Computed values

| compound | symmetry | system | theory | remark | result |
|---|---|---|---|---|---|
| Fe1 Mn4 Pt4 | #139 | - | GGA-PBEsol | doubtful | computed E_gap 0.00 eV |
| Ho2CN2O2 | P-3m1 | - | GGA-PBEsol | - | lattice parameter along the a axis 3.680 Å; lattice parameter c 8.086 Å; crystal density 7.039 g/cm3; average nearest-neighbor distance 1.792 Å; minimum distance from N to its nearest neighbors 1.233 Å; maximum first-shell bond length around nitrogen 1.233 Å |
| Co2Ti3Ge4 | C2/m | - | BEEF-vdW | doubtful: it includes the strain energy of another functional's geometry | formation energy -0.39 eV atom⁻¹ |
| InAlTe2 | I4/mcm | - | GGA-PBEsol | - | volume 28.8 Å3/atom |
| HfTi3C3Si | R3m | - | r²SCAN | - | lattice parameter along the a axis 3.141 Å; lattice parameter c 34.49 Å; crystal density 6.528 g/cm3; average nearest-neighbor distance 2.216 Å; minimum distance from Ti to its nearest neighbors 2.101 Å; maximum first-shell bond length around titanium 2.246 Å |
| Co1 Hg3 Ti4 | #123 | - | r2SCAN+rVV10 | - | net spin moment 0.64 μ_B/atom |
| α-TeVO4 | P21/c | +1.5% biaxial strain in the (100) plane, other dimensions held | PET-OMat-S+D3(BJ) (machine-learned potential) | - | ΔE vs. the undeformed cell 3.671 meV/atom; avg. in-plane stress (+ = tension) 2.996 GPa |
| Al1 Co2 Rh1 | #123 | - | rev-vdW-DF2 | - | density of states within about 0.2 eV of the Fermi energy 1.510 states/eV per atom; Fermi-surface average of vF 1.881 10⁵ m/s; electron spin polarization in an energy window around EF -57.83 %; maximum site-projected spin moment 1.553 Bohr magnetons |
| Cr6 Ir1 Rh1 | #200 | +2% biaxial strain in the (001) plane | PET-OMat-S (machine-learned potential) | - | ΔE vs. the undeformed cell 12.48 meV/atom; avg. in-plane stress (+ = tension) 7.620 GPa |
| Mo5Cr | C2/m | -1% uniaxial strain along [010] | GGA-PBEsol | - | volume 14.6 Å3/atom |
| Co1 Mn3 Sn4 | #123 | - | r²SCAN | - | density of states within about 0.2 eV of the Fermi energy 0.636 states/eV per atom; electron spin polarization in an energy window around EF -34.98 %; maximum site-projected spin moment 3.939 Bohr magnetons |
| CaTaO3 | I4/mcm | - | SevenNet-0 (machine-learned potential) | - | formation energy -2.83 eV atom⁻¹ |
| C2N2S3 | Pnma | at 6 GPa | rev-vdW-DF2 | - | directionally averaged hole effective mass (harmonic mean) 1.872 m_0 |
| Ag2Al2S3Te | C2 | - | PBE0 | - | computed Eg (direct) 3.313 eV |
| Al1 As4 In6 Sb3 | #160 | - | HSE | doubtful | density of states within about 0.4 eV of the Fermi energy 0.392 states/eV per atom |
| Ag1 Al3 In4 | #123 | - | GGA-PBEsol | - | bulk modulus 61 GPa |
| Ag1 Co2 Ir2 Ni1 | #38 | spins parallel | GGA-PBEsol | - | maximum site-projected spin moment 1.539 Bohr magnetons; density of states within about 0.4 eV of the Fermi energy 1.395 states/eV per atom; electron spin polarization in an energy window around EF -18.20 % |
| Co8 Cu1 Ti1 W2 | #156 | - | GGA-PBEsol | - | density of states within about 0.4 eV of the Fermi energy 1.293 states/eV per atom; electron spin polarization in an energy window around EF -5.22 %; maximum site-projected spin moment 0.545 Bohr magnetons |
| Si7C6Ge | R3m | at 3 GPa | GFN1-xTB (tight binding) | - | density of states within about 0.4 eV of the Fermi energy 0.227 states/eV per atom |
| Sc6 Sn1 Te10 | #166 | +3% biaxial strain in the (0001) plane, other dimensions held | r2SCAN+D3(BJ) | doubtful: two programs disagree under rVV10 | ΔE vs. the undeformed cell 15.24 meV/atom |
| Co1 Fe1 Ni1 Pt1 | #10 | +1% biaxial strain in the (100) plane | EAM (force field) | - | volume 11.7 Å3/atom |
| Hf1 In2 Mg1 N4 | #10 | - | GGA-PBEsol | - | directionally averaged hole effective mass (harmonic mean) 0.462 m_0; median photon energy of the optical transitions 5.411 eV |
| ordered In0.75Ga0.25P | #38 | +0.75% biaxial strain in the (001) plane | r²SCAN | - | maximum first-shell bond length around phosphorus 2.580 Å; strain component in the direction normal to (001) -0.776 % |
| CaSnC2O6 | R-3 | +1.5% biaxial strain in the (0001) plane | Hartree-Fock | - | computed E_gap 11.45 eV |
| Bi2 O5 Sn1 | #36 | - | HSE | - | photon energy at which the absorption coefficient reaches 10 μm⁻¹ 4.191 eV; reflectance R at λ = 589 nm 14.76 %; refractive index at 589 nm 2.248; extinction coefficient κ (λ = 589 nm) 0.000; refractive index at 193 nm 2.192; extinction coefficient κ (λ = 193 nm) 1.161 |
| F5 Na1 | #141 | at 10 GPa | GGA-PBEsol | - | volume 10.8 Å3/atom |
| Al9 Cu4 Ni2 | #164 | at 20 GPa | EAM (force field) | - | volume 13.3 Å3/atom |
| C1 K1 N1 O1 | #160 | - | HSE | - | computed Eg (direct) 6.030 eV |
| Cl3 Rb1 | #166 | on the lattice of KCl3 | HSE | - | computed E_gap 3.92 eV |
| Hf4 Mg1 N2 S1 | #187 | - | SevenNet-0 (machine-learned potential) | - | formation energy -1.28 eV atom⁻¹ |
| Al2 B2 In1 P1 Sb4 | #44 | on the lattice of InAl2B2Sb4As | LAK | - | directionally averaged hole effective mass (harmonic mean) 0.187 m_0 |
| IrNi3Ti6Al2 | P3m1 | - | AM05 | - | density of states within about 0.4 eV of the Fermi energy 0.975 states/eV per atom; maximum site-projected spin moment 0.010 Bohr magnetons |